According to PBE0-D3(BJ)//ωB97X-D3(BJ), the exchange reaction Ta(CH₃)₃Cl₂(g) + GeH₄(g) → TaH(CH₃)₃Cl(g) + GeH₃Cl(g) (remark: not checked against measurements) has a reaction enthalpy at 298 K of 115.1 kJ/mol.

According to HISS, amorphous InGaZnO₄ (quenching rate = 3 K/ps) with one O atom replaced by F (at an O site originally bonded to Ga at 1.84 Å, Ga at 1.86 Å, In at 2.20 Å) (remark: a learned potential made the glass; not checked against measurements; one site in one model) has a Fermi level, counted upwards from the conduction band minimum, at which the ion takes two electrons and parts into a neutral O vacancy and a distant ion (charge +1) of 0.21 eV.

At the HSE06-D3(BJ)//r²SCAN+rVV10 level, the reaction BH2* + H* → BH* + H2(g) (elimination from an adsorbed fragment; the group's H leaves with the other site's H) at two neighbouring atoms of a step's edge (Si-BH2 and Si-H) on H-covered Si(001)-(2×1) with unrebonded SB step edges, apart from the reacting sites (4.73 nm² cell) (remark: not checked against measurements; a spin crossing wasn't calculated) shows an activation barrier of 2.61 eV.

According to r²SCAN ΔSCF, the O atom (of those within 4 Å) whose 1s level changes most at an O vacancy holding one H (charge -1; with two electrons trapped on metals) in non-crystalline Ga-Zn oxide of metal composition Ga:Zn = 1:5 (remark: not checked against measurements; a learned potential made the glass; some sites may ionize in a larger cell; some sites aren't minima in HSE06; most sites are probably less stable than at charge +1) has a scatter (1σ) of the core-level O 1s binding-energy shift (over 25 sites) of 0.48 eV.